We ran r2SCAN+rVV10 on TiO2:Si (α-PbO2 structure, 1 Si_Ti in the 8-f.u. cell) (C2, zero stress) (remark: not checked against measurements; the α-PbO2-type cell's phonons weren't tested) and found that its ⟨Ti–X⟩ bond length is 1.939 Å, its Ti effective coordination number is 5.6, its ⟨Si–X⟩ bond length is 1.803 Å and its Si effective coordination number is 5.9.
When TiO2 (structure type: anatase) ((001)-oriented film, in-plane lattice constants fixed to those of LaNiO3, space group I41/amd) is calculated with r2SCAN+rVV10 (remark: not checked against measurements), the ⟨Ti–X⟩ bond length is 1.951 Å, the shortest Ti–X bond (X = any bonded atom) is 1.941 Å, the Ti effective coordination number is 6, the Δr_max(Ti) from the ideal site is 0.00 Å and the Δr_max(O) from the ideal site is 0.01 Å.